Calculated properties

At the HLE16 level, Mg3CrN4 (C2/m) (remark: doubtful) shows an orientationally averaged effective hole mass (harmonic average) of 1.497 mₑ.
At the PBEsol level, KNaBeGeI6 (R3) shows an orientationally averaged effective hole mass (harmonic average) of 1.742 mₑ.
At the EV93 level, CO2 (C2/c) (at 3 GPa) shows an orientationally averaged effective hole mass (harmonic average) of 2.957 mₑ.
At the r2SCAN level, tetragonal GaAuS2 (P4_2/m) (remark: doubtful) shows an orientationally averaged effective hole mass (harmonic average) of 1.095 mₑ.
At the GLLB-SC level, monoclinic CdAuKS2 (P2/c) shows an orientationally averaged effective hole mass (harmonic average) of 1.091 mₑ.
At the PBEsol level, monoclinic SnCd4SiO8 (P2/m) (at 3 GPa) (remark: doubtful) shows an orientationally averaged effective hole mass (harmonic average) of 4.829 mₑ.
At the LDA level, cubic Ne (Fm-3m) (remark: doubtful) shows an orientationally averaged effective hole mass (harmonic average) of 5.308 mₑ.
At the mBJ level, Ca3SnO5 (I4/mcm) shows an orientationally averaged effective hole mass (harmonic average) of 2.886 mₑ.
At the PBEsol level, orthorhombic Zn3PbSSe3 (Pmm2) (+0.5% uniaxial strain along [010]) (remark: doubtful) shows an orientationally averaged effective hole mass (harmonic average) of 0.452 mₑ.
At the vdW-DF-C09 level, orthorhombic PdK2S2 (Cmc2_1) (remark: doubtful) shows an orientationally averaged effective hole mass (harmonic average) of 2.348 mₑ.
According to r2SCAN, ScGeNO2 (I212121) has an orientationally averaged effective hole mass (harmonic average) of 1.329 mₑ.
According to rev-vdW-DF2, beta-TeO2 (Pbca) (remark: doubtful) has an orientationally averaged effective hole mass (harmonic average) of 0.930 mₑ.
At the r2SCAN level, tetragonal BiBaSe2F (P4/nmm) (remark: doubtful: two programs disagree under PBEsol) shows an orientationally averaged effective hole mass (harmonic average) of 0.316 mₑ.
At the TASK level, rhombohedral Sb4SSe3Te2 (R3m) (-3% biaxial strain in the (0001) plane) shows an orientationally averaged effective hole mass (harmonic average) of 0.882 mₑ.
At the MS-PBEl level, ScB4N5 (I-4) shows an orientationally averaged effective hole mass (harmonic average) of 1.580 mₑ.
At the vdW-DF-cx level, hexagonal SbCl5 (P6_3/mmc) (at 1.5 GPa) shows an orientationally averaged effective hole mass (harmonic average) of 3.461 mₑ.